We ran Stillinger-Weber (force field) on ZnCd2SSe2 (Cm) (+2% isotropic strain within the (100) plane) and found that its E_strain is 7.030 meV atom⁻¹ and its average in-plane normal stress (+ tensile, − compressive) is 2.221 GPa.
We ran DFT (PBE) on cubic CsCdCl3 (Pm-3m) (+3% biaxial strain in the (001) plane, other dimensions held) and found that its E_strain is 10.62 meV atom⁻¹ and its average in-plane normal stress (+ tensile, − compressive) is 1.722 GPa.
When ordered Ga0.75Al0.25N (P3m1) (uniaxial [0001] strain of -2.25%) is calculated with PET-OMAD-S+D3(BJ) (machine-learned potential), the E_strain is 5.959 meV atom⁻¹ and the σ (uniaxial, tension positive) is -7.644 GPa.
When PtKS6I (P312) (+1.5% (10-10) biaxial strain, out-of-plane dimension fixed) is calculated with DFT (PBEsol), the E_strain is 1.856 meV atom⁻¹ and the average in-plane normal stress (+ tensile, − compressive) is 0.716 GPa.
We ran PET-OMAD-S (machine-learned potential) on Co5NbTa2Ti2 (P4/mmm) (+3% (110) biaxial strain, out-of-plane dimension fixed) and found that its E_strain is 30.62 meV atom⁻¹ and its average in-plane normal stress (+ tensile, − compressive) is 11.63 GPa.
We ran MACE-MPA-0 (machine-learned potential) on Ti2ZrSr3O9 (P4/mmm) (-1% isotropic strain within the (110) plane) and found that its E_strain is 2.732 meV atom⁻¹ and its average in-plane normal stress (+ tensile, − compressive) is -3.390 GPa.
When calcium magnesium silicide (Pnma) (uniaxial [001] strain of +2.4%) is calculated with DFT (r2SCAN), the E_strain is 3.080 meV atom⁻¹ and the σ (uniaxial, tension positive) is 1.831 GPa.
When Ti3SrBa2O9 (Pm) (+0.8% isotropic strain within the (001) plane) is calculated with rigid-ion Morse (force field) (remark: doubtful), the E_strain is 1.108 meV atom⁻¹ and the average in-plane normal stress (+ tensile, − compressive) is 1.723 GPa.
When ordered Hg0.5Zn0.5S (P3m1) (-1% isotropic strain within the (10-10) plane) is calculated with PET-OMAD-S+D3(BJ) (machine-learned potential), the E_strain is 1.394 meV atom⁻¹ and the average in-plane normal stress (+ tensile, − compressive) is -1.030 GPa.
When dibarium silicide (Fm-3m) (+1.5% (001) biaxial strain, out-of-plane dimension fixed) is calculated with rSCAN, the E_strain is 3.445 meV atom⁻¹ and the average in-plane normal stress (+ tensile, − compressive) is 0.838 GPa.
We ran MACE-MPA-0 (machine-learned potential) on ordered Sr0.5Ca0.5Cd2Sb2 (P-3m1) (+0.5% isotropic strain within the (0001) plane) and found that its E_strain is 0.367 meV atom⁻¹ and its average in-plane normal stress (+ tensile, − compressive) is 0.384 GPa.
We ran DFT (PBEsol) on zirconium monosilicide (P63/mmc) (-0.8% isotropic strain within the (0001) plane) and found that its E_strain is 1.157 meV atom⁻¹ and its average in-plane normal stress (+ tensile, − compressive) is -1.046 GPa.